First-principles data

Compound	Symmetry	Method	Result
Cu2AuIn4 intermetallic	R-3m, rhombohedral	r2SCAN	magnitude of e²qQ/h at the Au site 311 MHz; Au NQR frequency ν_NQR (highest line) 155 MHz
scandium hafnium gold nitride (Sc2HfAuN)	P4/mmm, tetragonal	r2SCAN	magnitude of e²qQ/h at the Hf site 2601 MHz; Hf NQR frequency ν_NQR (highest line) 557 MHz; EFG Vzz (Au) 1.70 ×10²¹ V/m²; asymmetry parameter of the electric field gradient at Au 0.00; magnitude of e²qQ/h at the Au site 22.5 MHz; Au NQR frequency ν_NQR (highest line) 11.3 MHz
BaPdPtAu3 intermetallic	P-6m2, hexagonal	r2SCAN	magnitude of e²qQ/h at the Au site 377 MHz; Au NQR frequency ν_NQR (highest line) 197 MHz
NaIr(SO4)2	C2/m	r2SCAN	magnitude of e²qQ/h at the Ir site 96.6 MHz; Ir NQR frequency ν_NQR (highest line) 49.9 MHz
Sr2IrAl2 intermetallic	R-3m, rhombohedral	r2SCAN	magnitude of e²qQ/h at the Ir site 258 MHz; Ir NQR frequency ν_NQR (highest line) 129 MHz
Ca8PdAu2 intermetallic	Cm, monoclinic	r2SCAN	magnitude of e²qQ/h at the Au site 227 MHz; Au NQR frequency ν_NQR (highest line) 117 MHz
bismuth iridate pyrochlore	-	r2SCAN	magnitude of e²qQ/h at the Ir site 266 MHz; Ir NQR frequency ν_NQR (highest line) 133 MHz
Sc4MgIr2Zn	R-3m	r2SCAN	magnitude of e²qQ/h at the Ir site 35.1 MHz; Ir NQR frequency ν_NQR (highest line) 17.6 MHz